First-principles data

With TASK, we obtain for V_N near the interfaces of Si3N4 on polar-terminated Al0.25Ga0.75N (interface 2, Al0.25Ga0.75N (000-1) (N face)/amorphous Si3N4, d = 1.8 Å into the Si3N4, site bonded to 3 Si atoms) (remark: one site in one model; the glass itself may hold the carrier; the same calculation in HSE06 missed its lab check) an E(+3/+2) − EV, with EV of Al0.25Ga0.75N of 0.79 eV.